DFT results

Task: estimate the GFN1-xTB (tight binding) result for rhombohedral Mo15Sn2Se19 (molybdenum tin selenide) in R-3c ((0001)-plane biaxial strain: -1%).
Answer: volume per atom 22.3 Å³ per atom

Q: What does r²SCAN+D3(BJ) give for orthorhombic TiBrI2 in Ama2 (+3% [010] uniaxial strain)?
A: The N(E) within ~0.2 eV of E_F is 0.601 states/eV per atom, the spin polarization P close to the Fermi level is 99.79 %, the largest local magnetic moment (spin contribution) is 0.927 Bohr magnetons, the energy relative to the unstrained structure is 1.716 meV/atom and the uniaxial stress σ (positive in tension) is 0.479 GPa.

Task: estimate the PBEsol+DMFT result for tetragonal Ru-Co-In-Ga compound Ru2Co8In5Ga in I4/mmm.
Answer: highest long-lived on-site d-electron moment in the paramagnetic (PM) phase 0.965 Bohr magnetons, largest equal-time local magnetic moment of any d shell 1.640 Bohr magnetons and quasiparticle mass enhancement factor m*/m_b 2.397

Q: What does r²SCAN+D3(BJ) give for monoclinic C3H5AuClN in P21/m (remark: without LO-TO splitting)?
A: The highest phonon wavenumber at q = 0 (without LO–TO splitting) is 3141 cm⁻¹.